First-principles data

Task: estimate the r2SCAN on r2SCAN+rVV10 geometries result for one Ne atom in glassy SiO2 (at one supercell's bottleneck, ringed by 6 Si and 6 O atoms and centred 2.3 Å from the nearest atom of the empty host, with a closest Ne–O contact of 2.51 Å) (remark: not checked against measurements; a learned potential made the glass).
Answer: permeation activation energy EP (maximum along the most favorable pathway through the glass, measured from the free gas) 0.35 eV and migration energy Em (deepest site to the peak of the lowest-barrier path across the glass) 0.42 eV